Simulation summary

compound & space group & functional & volume per atom [Å^3/atom] \\
\hline
SbTaF₈ & Cmmm & PET-MAD-S 1.6+D3(BJ) (machine-learned potential) & 14 \\